compound  space group  case  functional  result
ThAs  Fm-3m  -  LDA (VWN)  density of states within about 0.4 eV of the Fermi level 0.603 states/eV per atom
PtS2Se2Ti  #164  Fe-for-Pt substitution, 1 out of 4  vdW-DF-C09  density of states within about 0.4 eV of the Fermi level 0.337 states/eV per atom; spin polarisation near the Fermi level -28.79 %; net spin moment of the cell 1.38 μB; largest spin moment on one atom 1.343 μB